Computed values

| formula | symmetry | system | theory | result |
|---|---|---|---|---|
| AuB3 | P-6m2 | on the lattice of IrB3 | HSE06 hybrid DFT | theoretical bandgap energy 0.00 eV |
| IrSbP | P2₁/c | - | HSE12 | theoretical bandgap energy 1.62 eV |
| YScO₄ | Cm | +2% (010) biaxial strain | r2SCAN meta-GGA | static dielectric constant 13.4 |
| GaAl2N3 | P-3m1 | at 6 GPa | r2SCAN meta-GGA | volume per atom 8.4 Å3/atom |